Sc2GeTe [R-3m]
functional: r2SCAN
density: 5.149 g/cm³
mean distance to the nearest neighbour: 2.800 Å
lattice constant a: 4.013 Å
lattice constant c: 20.13 Å
mean distance from the Te site to its 6 nearest neighbours: 2.997 Å

V2Al [I4/mmm]
functional: MACE-MPA-0 (machine-learned potential)
elastic constant C44: 99.38 GPa
Poisson's ratio (Hill average): 0.287
longitudinal speed of sound in a polycrystal: 6.831 km/s
transverse speed of sound in a polycrystal: 3.731 km/s
elastic Debye temperature: 513.1 K

Ba2AuCu [Fm-3m]
functional: PBEsol
formation energy: -0.27 eV per atom

ZnTe [F-43m], -1.5% biaxial strain in the (001) plane, other dimensions held
functional: r2SCAN
theoretical smallest direct gap: 1.921 eV
lab value: unstrained ZnTe (F-43m): band gap 2.3 eV (300 K)